Task: estimate the ωB97M-V/C-PCM//B3LYP-D4 result for the cleavage of the Si(OH)2-O Si-O bond in ring Si(OH)2O(SiH2O) (strained-SiO2 cluster model) by HF in the presence of HCl, in water (1 M pre-complexed etchant, +3 explicit H2O, associative route) (remark: this method missed its lab check).
Answer: Δ‡G at 25 °C (greatest increase from the reactants or any preceding local minimum) 29.9 kJ/mol and log10 of the Eyring rate constant per bond (s⁻¹) at 25 °C and 1 M preassociated etchant 7.5

Task: estimate the ωB97M-V/C-PCM//B3LYP-D4 result for the aqueous cleavage of the Si-N bond of SiF2-NH in the ring SiF2NH(SiH2NH)3 (a cluster model of silicon nitride) by HF2⁻ (3 further explicit waters, etchant at 1 mol/L, an alternative to the lowest path found, associative path) (remark: this method missed its lab check; ωB97M-V's Si-N barriers are far below those from measured etch rates).
Answer: Δ‡G at 25 °C (greatest increase from the reactants or any preceding local minimum) 38.9 kJ/mol

Q: What does r²SCAN-D4/SMD//B3LYP-D4 give for the aqueous cleavage of the Si-Ge bond of Si(GeH3)(OH)2-GeH3 (a cluster model of SiGe) by HF (no further explicit waters, etchant at 1 mol/L, direct path with no adduct) (remark: this method missed its lab check; ωB97M-V's barriers for Ge and SiGe are far above those from measured etch rates)?
A: The Δ‡G at 25 °C (greatest increase from the reactants or any preceding local minimum) is 136.4 kJ/mol and the common logarithm of the transition-state theory (TST) rate per bond per second in 1 molar etchant at 25 °C is -11.1.

Task: estimate the ωB97M-V/C-PCM//B3LYP-D4 result for aqueous-phase silicon–nitrogen bond scission by H3PO4 with H3O⁺ participation in silicon oxynitride modeled as the Si(OSiH3)3-NHSiH3 cluster (1 M pre-complexed etchant, +3 explicit H2O, associative route) (remark: this method missed its lab check; ωB97M-V's Si-N barriers are far below those from measured etch rates).
Answer: Δ‡G at 25 °C (greatest increase from the reactants or any preceding local minimum) 37.8 kJ/mol and log10 of the Eyring rate constant per bond (s⁻¹) at 25 °C and 1 M preassociated etchant 6.2

Task: estimate the ωB97M-V/C-PCM//B3LYP-D4 result for HF2⁻-mediated Hf–O bond cleavage in Hf(OH)3–OZr(OH)3 in water, a cluster model of doped or mixed HfO2 (microsolvated by 3 extra waters, 1 mol/L etchant, metal binds the entering ligand first) (remark: this method missed its lab check; the metal has fewer neighbors than in many solids, so may react far more easily than its film; the metal may hold too few waters; ωB97M-V's barriers on metals are below measured ones; forms with a further bridge, which can be much lower, were left out).
Answer: Δ‡G at 25 °C (greatest increase from the reactants or any preceding local minimum) 50.6 kJ/mol and common logarithm of the transition-state theory (TST) rate per bond per second in 1 molar etchant at 25 °C 3.9

Q: What does PBE0-D3(BJ)/SMD//B3LYP-D4 give for the aqueous cleavage of the Ti-O bond of Ti(OH)F2-OTi(OH)3 (a cluster model of TiO2) by HF with H3O⁺ (3 further explicit waters, etchant at 1 mol/L, its parts already together, an alternative to the lowest path found, a path on which the metal first binds the new group) (remark: this method missed its lab check; the metal has fewer neighbors than in many solids, so may react far more easily than its film; the metal may hold too few waters; ωB97M-V's barriers on metals are below measured ones; forms with a further bridge, which can be much lower, were left out)?
A: The Δ‡G at 25 °C (greatest increase from the reactants or any preceding local minimum) is 64.7 kJ/mol.

Task: estimate the PBE0-D3(BJ)/SMD//B3LYP-D4 result for Si-O bond cleavage in Si(OH)3-OH by HF2⁻ in aqueous solution (plus 4 explicit H2O, etchant conc. 1 M, proceeding associatively on a path other than the lowest found) (remark: this method missed its lab check).
Answer: Δ‡G at 25 °C (greatest increase from the reactants or any preceding local minimum) 58.5 kJ/mol

Task: estimate the PBE0-D3(BJ)/SMD//B3LYP-D4 result for the aqueous cleavage of the Si-O bond of Si(OH)3-OC2H5 (a cluster model of deposited SiO2) by HF with H3O⁺ (1 M pre-complexed etchant, +3 explicit H2O, associative route) (remark: this method missed its lab check).
Answer: Δ‡G at 25 °C (greatest increase from the reactants or any preceding local minimum) 63.5 kJ/mol and log10 of the Eyring rate constant per bond (s⁻¹) at 25 °C and 1 M preassociated etchant 1.7

Q: What does ωB97M-V/C-PCM//B3LYP-D4 give for the cleavage of the In–N bond by aqueous OH⁻ in the InF2(H2O)-NHIn(OH)2(H2O) cluster model of InN (3 more waters included explicitly, 1 mol dm⁻³ etchant, proceeds by hydrolysis) (remark: this method missed its lab check; the metal has fewer neighbors than in many solids, so may react far more easily than its film; the metal may hold too few waters; ωB97M-V's barriers on metals are below measured ones; forms with a further bridge, which can be much lower, were left out)?
A: The Δ‡G at 25 °C (greatest increase from the reactants or any preceding local minimum) is 53.5 kJ/mol and the common logarithm of the transition-state theory (TST) rate per bond per second in 1 molar etchant at 25 °C is 3.4.

Task: estimate the ωB97M-V/SMD//B3LYP-D4 result for the aqueous cleavage of the Zr-O bond of Zr(OSiH3)2(OH)-OSiH3 (a cluster model of a silicate of Zr) by HCl (3 further explicit waters, etchant at 1 mol/L, its parts already together, an alternative to the lowest path found, a path on which the metal first binds the new group) (remark: this method missed its lab check; the metal has fewer neighbors than in many solids, so may react far more easily than its film; the metal may hold too few waters; ωB97M-V's barriers on metals are below measured ones; forms with a further bridge, which can be much lower, were left out).
Answer: Δ‡G at 25 °C (greatest increase from the reactants or any preceding local minimum) 97.0 kJ/mol

Task: estimate the ωB97M-V/SMD//B3LYP-D4 result for the aqueous oxidation of the Ge-Si bond of Ge(SiH3)(OH)F-SiH3 (a cluster model of SiGe) by HO2⁻ (3 further explicit waters, etchant at 1 mol/L, an alternative to the lowest path found, multistep oxidation) (remark: this method missed its lab check; rough, as a constrained structure stands in for a saddle; ωB97M-V's barriers for Ge and SiGe are far above those from measured etch rates).
Answer: Δ‡G at 25 °C (greatest increase from the reactants or any preceding local minimum) 54.2 kJ/mol

Q: What does PBE0-D3(BJ)/SMD//B3LYP-D4 give for the aqueous cleavage of the Si-H bond of SiH(NH2)2-H (a cluster model of hydrogen-rich nitride or polysilazane) by OH⁻ (3 further explicit waters, etchant at 1 mol/L, an alternative to the lowest path found, associative path) (remark: this method missed its lab check)?
A: The Δ‡G at 25 °C (greatest increase from the reactants or any preceding local minimum) is 58.8 kJ/mol.